According to r²SCAN, Y2Pd4In3 in Cmce has an energy width ΔE of the hyperbolic window of 0.00 eV and an absorptive part ε2 of the interband dielectric function averaged from 800 to 2500 nm of 40.
At the r2SCAN+rVV10 level, VW2Te2Se4 in P3m1 shows a cell volume per atom of 22.8 Å³ per atom.
According to r2SCAN+rVV10 shifted to the HSE06 gap, Mg2BeCl6 in C2/c has a zero-frequency electronic refractive index of 1.64, a high-frequency dielectric constant of 2.70, an index of refraction n for 589 nm light of 1.66, a static electronic birefringence of 0.016, a double refraction for 589 nm light of 0.016 and a Vd of 51.
According to r2SCAN+rVV10, SrBrCl in P2_1/m has an electron density-of-states effective mass of 0.37 mₑ, an electron effective density of states (Nc) at 300 K of 5.7e+18 cm^-3, a CB1–CB2 separation of 0.25 eV, an effective mass (holes) of 2.0 mₑ, a density of states effective mass of holes of 4.6 mₑ and an effective density of states at the valence band edge at 300 K of 2.5e+20 cm^-3.